ZnInGaO4 (No. 160), potassium-on-indium substitution (KIn), ordered cell, defect charge -2 / r²SCAN / on-site spring constant k_min of potassium in the most compliant direction 3.7 eV/Å² / on-site IFC of K (intermediate axis) 9.5 eV/Å² / on-site force constant of K along the stiffest direction 9.5 eV/Å²